Computed values

Within r2SCAN+rVV10, the reaction O-H* + TaCl5 → O-TaCl4* + HCl (first ligand exchange) on hydroxylated HfO2 (monoclinic) (001), 7.6 bridging OH/nm^2 (slab model with a 1.06 nm² lateral cell) (remark: not checked against measurements) is found to have an adsorption energy before reaction (negative if bound) of -2.28 eV and a reaction energy (from the separated reactants to the separated products, at the best site found) of -1.95 eV.